wurtzite-stannite Cu2HgGeS4 (space group Pmn21) / DFT-r2SCAN / density 5.51 g/cc / E<sub>hull</sub> (compound itself excluded from the hull) 1 meV atom⁻¹ / atomization energy per atom 3.37 eV atom⁻¹; vs measured: density = 5.5185 g/cm³ (high-temperature orthorhombic, calculated from X-ray cell)
Tl2Cu2SiS4 (space group Ibam) / DD-r²SCANH with spin-orbit coupling / computed band-gap energy 1.6 eV
ε-Ag<sub>3</sub>Sn (space group #59), (010) slab / DFT-r2SCAN / surface energy γ 0.7 J m⁻²
Si: silicon with 1 As added and 3 Si removed, in charge state −1, structure 76a90c / PBEsol / energy relative to the starting structure -0.52 eV
CdThV<sub>2</sub>O<sub>8</sub> (space group #119) / r²SCAN+rVV10 / electron effective mass m* 1.58 m0
WTeSe (space group #164) / r²SCAN+D4 / atomic volume 23 Å3/atom
BeCo<sub>2</sub>O<sub>4</sub> (space group #164) / DFT-r2SCAN / shear modulus of elasticity 141 GPa / E-modulus 353 GPa
SrNiSn<sub>3</sub> (space group #107), (001) slab, spin polarisation off / DFT-PBE / surface energy γ 0.7 J m⁻²
HfCd<sub>2</sub>B (space group #164) / DFT-r2SCAN / atomic volume 17 Å3/atom
ordered RbI<sub>0.25</sub>Cl<sub>0.75</sub> (space group #229) / r²SCAN+rVV10 / density 3.61 g/cc / E<sub>hull</sub> (compound itself excluded from the hull) 49 meV atom⁻¹ / atomization energy per atom 3.18 eV atom⁻¹
MgInAlO<sub>4</sub> (space group #10) / r²SCAN+rVV10 / E<sub>f</sub> -2.7 eV atom⁻¹
FePS (space group P21/c) / DFT-r2SCAN / density 4.99 g/cc / E<sub>hull</sub> (compound itself excluded from the hull) -22 meV atom⁻¹ / atomization energy per atom 4.17 eV atom⁻¹; vs measured: density = 4.84 g/cm³ (arsenopyrite type, 298 K, X-ray density)
Bi<sub>2</sub>UO<sub>6</sub> (space group #164) / DFT-r2SCAN / net magnetization 0.0 Bohr magnetons per atom
KCaBi<sub>2</sub>O<sub>6</sub> (space group #26) / DFT-PBEsol / E<sub>f</sub> -1.6 eV atom⁻¹
CeOs<sub>2</sub>B<sub>2</sub> (space group #139) / DFT-r2SCAN / net magnetization 0.0 Bohr magnetons per atom
KAgThCl<sub>6</sub> (space group #147) / r²SCAN+rVV10 / E<sub>f</sub> -2.1 eV atom⁻¹